{"formula": "V₂N", "sg": "P-31m, No. 162", "case": "bismuth on the vanadium site, rich limits from the elemental reference phases or the onset of spontaneous vacancy formation, neglecting secondary compound phases", "xc": "RPBE on r2SCAN geometries", "remark": "not checked against measurements", "solution energy of Bi under V-rich conditions, relative to bulk Bi [eV]": 6.36, "solution energy of Bi under N-rich conditions, relative to bulk Bi [eV]": 5.09}
{"formula": "NbAl₃", "sg": "I4/mmm, No. 139", "case": "boron at an interstitial site, B at the most stable site, with 4 Al and 2 Nb neighbors, relative to α-rhombohedral boron", "xc": "r2SCAN+rVV10 on rescaled r2SCAN geometries", "remark": "not checked against measurements", "solution energy E_sol excluding zero-point energy [eV]": 1.68}
{"formula": "Ti3SiC2", "sg": "P63/mmc", "case": "H trapped at a vacancy of C, H next to 6 Ti, including the vacancy's formation, H taken from H2 gas, removed C referred to the pure element", "xc": "r2SCAN+rVV10 on rescaled r2SCAN geometries", "remark": "not checked against measurements", "solution energy E_sol excluding zero-point energy [eV]": 1.82, "dissolution energy with r2SCAN zero-point correction [eV]": 1.84}
{"formula": "NiSi", "sg": "Pnma, No. 62", "case": "iridium on the nickel site", "xc": "RPBE on r2SCAN geometries", "remark": "not checked against measurements", "dissolution energy of Ir with elemental bulk Ir and Ni as reference states [eV]": -0.50}
{"formula": "excess Rh atom in non-crystalline LaAlO₃", "case": "q = +1, midgap Fermi level, mean over the most stable site in each supercell", "xc": "HSE06 on r2SCAN geometries", "remark": "not checked against measurements; a learned potential made the glass", "solution energy relative to a free rhodium atom [eV]": -3.07}
{"formula": "glassy GeSe₂", "case": "one H2 molecule, lowest-energy solute site in one amorphous cell, centred 3.4 Å from the nearest atom of the solute-free host, minimum solute–host separation r(H–Se) = 3.24 Å", "xc": "PBE0-D3(BJ) on r2SCAN+rVV10 geometries", "remark": "not checked against measurements; a learned potential made the glass", "solution energy (relative to the free gas, negative if bound) [eV]": -0.15}
{"formula": "extra germanium atom in porous organosilicate glass (SiCOH) with a 2:3 methyl-to-Si ratio", "case": "q = +1, midgap Fermi level, mean over the most stable site in each supercell", "xc": "DD-PBE0 on r2SCAN geometries", "remark": "not checked against measurements; the glass is a bond-switching model", "solution energy relative to a free germanium atom [eV]": -1.20}
{"formula": "glassy Y₂Si₂O₇", "case": "one He atom, lowest-energy solute site in one amorphous cell, centred 2.57 Å from the nearest atom of the solute-free host, minimum solute–host separation r(He–O) = 2.60 Å", "xc": "r2SCAN+rVV10", "remark": "not checked against measurements; a learned potential made the glass", "solution energy (relative to the free gas, negative if bound) [eV]": 0.02, "ZPE correction to E_sol [eV]": 0.03}
{"formula": "Ti2N", "sg": "P42/mnm", "case": "Ir on N's site, rich limits set by the pure elements or spontaneous vacancies, ignoring other compounds", "xc": "r2SCAN meta-GGA", "remark": "not checked against measurements", "solution energy of Ir under Ti-rich conditions, relative to bulk Ir [eV]": 2.37, "solution energy of Ir under N-rich conditions, relative to bulk Ir [eV]": 6.77}
{"formula": "Mo₃Si", "sg": "Pm-3n, No. 223", "case": "one S atom captured by the Si monovacancy, sulfur absorbed from gaseous S₂ at a site bordered by 12 Mo, counting the cost of creating the vacancy by moving one Si to its elemental phase", "xc": "PBEsol on rescaled r2SCAN geometries", "remark": "not checked against measurements", "solution energy E_sol excluding zero-point energy [eV]": 1.53, "dissolution energy with r2SCAN zero-point correction [eV]": 1.55}
{"formula": "HfC", "sg": "Fm-3m", "case": "Ag on C's site", "xc": "optB86b-vdW on r2SCAN geometries", "remark": "not checked against measurements", "heat of solution of silver (references: bulk Ag, diamond-phase carbon) [eV]": 5.09}
{"formula": "interstitial Pd atom in amorphous hydrogenated silicon carbonitride, a-SiCN:H, containing 39 at.% H", "case": "charge 0 e, most stable site in each amorphous cell, cell-averaged", "xc": "DD-PBE0 on r2SCAN geometries", "remark": "not checked against measurements; the glass is a bond-switching model", "solution energy relative to a free palladium atom [eV]": -2.33}
{"formula": "Nb₄N₃", "sg": "I4/mmm, No. 139", "case": "one F atom captured by the Nb monovacancy, most stable of the nonequivalent Nb vacancy sites, F with 5 Nb and 12 N neighbors, including vacancy formation, F and Nb chemical potentials set by F₂ gas and pure Nb", "xc": "r2SCAN meta-GGA", "remark": "not checked against measurements", "solution energy E_sol excluding zero-point energy [eV]": -1.59, "E_sol (with ZPE) [eV]": -1.58}
{"formula": "excess Sn atom in non-crystalline In₂O₃", "case": "q = +4, midgap Fermi level, mean over the most stable site in each supercell", "xc": "HSE06 on r2SCAN geometries", "remark": "not checked against measurements; a learned potential made the glass", "solution energy relative to a free tin atom [eV]": -8.17}
{"formula": "CoSi₂", "sg": "Fm-3m, No. 225", "case": "hydrogen at an interstitial site, H at its most stable position, relative to H₂ gas", "xc": "PBEsol on rescaled r2SCAN geometries", "remark": "not checked against measurements", "solution energy E_sol excluding zero-point energy [eV]": 0.67, "dissolution energy with r2SCAN zero-point correction [eV]": 0.75}
{"formula": "an extra V atom in amorphous Ta4N", "case": "relaxed from the largest voids, mean over sites", "xc": "RPBE on r2SCAN geometries", "remark": "not checked against measurements; a learned potential made the glass", "E_sol (ref. bulk V) [eV]": -0.04}
{"formula": "NbSi2", "sg": "P6222", "case": "Ca on Si's site, rich limits set by the pure elements or spontaneous vacancies, ignoring other compounds", "xc": "RPBE on r2SCAN geometries", "remark": "not checked against measurements", "solution energy of Ca under Nb-rich conditions, relative to bulk Ca [eV]": 2.60, "solution energy of Ca under Si-rich conditions, relative to bulk Ca [eV]": 3.39}
{"formula": "RhAl", "sg": "Pm-3m, No. 221", "case": "potassium on the rhodium site, rich limits from the elemental reference phases or the onset of spontaneous vacancy formation, neglecting secondary compound phases", "xc": "r2SCAN meta-GGA", "remark": "not checked against measurements; may not be converged with the cell's size", "solution energy of K under Rh-rich conditions, relative to bulk K [eV]": 7.12, "solution energy of K under Al-rich conditions, relative to bulk K [eV]": 5.33}
{"formula": "Ru2Al3", "sg": "I4/mmm", "case": "Ca on Al's site, the lowest of the inequivalent sites, rich limits set by the pure elements or spontaneous vacancies, ignoring other compounds", "xc": "optB86b-vdW on r2SCAN geometries", "remark": "not checked against measurements", "solution energy of Ca under Ru-rich conditions, relative to bulk Ca [eV]": 1.47, "solution energy of Ca under Al-rich conditions, relative to bulk Ca [eV]": 2.59}
{"formula": "OsAl", "sg": "Pm-3m, No. 221", "case": "tungsten on the osmium site", "xc": "RPBE on r2SCAN geometries", "remark": "not checked against measurements; may not be converged with the cell's size", "dissolution energy of W with elemental bulk W and Os as reference states [eV]": 1.06}
{"formula": "an extra Ir atom in amorphous HfAl2O5", "case": "charge +3, Fermi level at mid-gap, mean over cells' lowest sites", "xc": "PBEsol on r2SCAN geometries", "remark": "not checked against measurements; a learned potential made the glass; the glass settled further in some cells", "E_sol (ref. bulk Ir) [eV]": 4.83, "solution energy relative to a free iridium atom [eV]": -3.54}
{"formula": "WSi₂", "sg": "I4/mmm, No. 139", "case": "carbon at an interstitial site, lowest-energy site, diamond reference for C", "xc": "PBEsol on rescaled r2SCAN geometries", "remark": "not checked against measurements", "solution energy E_sol excluding zero-point energy [eV]": 4.47}
{"formula": "AuAl₂", "sg": "Fm-3m, No. 225", "case": "ruthenium on the gold site", "xc": "r2SCAN meta-GGA", "remark": "not checked against measurements", "dissolution energy of Ru with elemental bulk Ru and Au as reference states [eV]": 0.33}
{"formula": "IrSi", "sg": "Pnma, No. 62", "case": "gallium on the iridium site, rich limits from the elemental reference phases or the onset of spontaneous vacancy formation, neglecting secondary compound phases", "xc": "PBEsol on r2SCAN geometries", "remark": "not checked against measurements", "solution energy of Ga under Ir-rich conditions, relative to bulk Ga [eV]": 1.24, "solution energy of Ga under Si-rich conditions, relative to bulk Ga [eV]": -0.22}
{"formula": "Pd₂Si", "sg": "P-62m, No. 189", "case": "manganese at an interstitial site", "xc": "optB86b-vdW on r2SCAN geometries", "remark": "not checked against measurements", "solution energy of Mn relative to bulk Mn [eV]": 0.87}
{"formula": "glassy Hf₂Si₂O₅N₂", "case": "one He atom, lowest-energy solute site in one amorphous cell, centred 2.6 Å from the nearest atom of the solute-free host, minimum solute–host separation r(He–O) = 2.64 Å", "xc": "PBE0-D3(BJ) on r2SCAN+rVV10 geometries", "remark": "not checked against measurements; a learned potential made the glass", "solution energy (relative to the free gas, negative if bound) [eV]": 0.01}
{"formula": "Ta₅N₆", "sg": "P6₃/mcm, No. 193", "case": "magnesium at an interstitial site", "xc": "optB86b-vdW on r2SCAN geometries", "remark": "not checked against measurements", "solution energy of Mg relative to bulk Mg [eV]": -0.37}
{"formula": "ZrB2", "sg": "P6/mmm", "case": "O trapped at a vacancy of Zr, O next to 2 B, including the vacancy's formation, O taken from H2O with release of H2, removed Zr referred to the pure element", "xc": "PBEsol on rescaled r2SCAN geometries", "remark": "not checked against measurements", "solution energy E_sol excluding zero-point energy [eV]": 7.79, "dissolution energy with r2SCAN zero-point correction [eV]": 7.59}
{"formula": "amorphous La2Si2O7", "case": "one H2O molecule, at one cell's lowest site, centred 1.25 Å from the nearest atom of the undisturbed glass, closest contact H to O 1.49 Å", "xc": "PBE0-D3(BJ) on r2SCAN+rVV10 geometries", "remark": "not checked against measurements; a learned potential made the glass; bonds of the glass change; for the intact gas, which may also react with the glass; counted from a lower form of the glass", "solution energy (relative to the free gas, negative if bound) [eV]": -1.39}
{"formula": "RuSi", "sg": "Pm-3m, No. 221", "case": "tungsten at an interstitial site", "xc": "optB86b-vdW on r2SCAN geometries", "remark": "not checked against measurements; it pushes an atom of Si off its site", "solution energy of W relative to bulk W [eV]": 7.71}
{"formula": "WC", "sg": "P-6m2, No. 187", "case": "tantalum on the tungsten site, rich limits from the elemental reference phases or the onset of spontaneous vacancy formation, neglecting secondary compound phases", "xc": "PBEsol on r2SCAN geometries", "remark": "not checked against measurements", "solution energy of Ta under W-rich conditions, relative to bulk Ta [eV]": -0.11, "solution energy of Ta under C-rich conditions, relative to bulk Ta [eV]": -0.60}
{"formula": "excess Co atom in non-crystalline Ge₂As₃Se₅", "case": "q = -1, midgap Fermi level, mean over the most stable site in each supercell", "xc": "DD-PBE0 on r2SCAN geometries", "remark": "not checked against measurements; a learned potential made the glass; the guest binds to a flaw of the glass in some cells", "solution energy relative to a free cobalt atom [eV]": -3.74}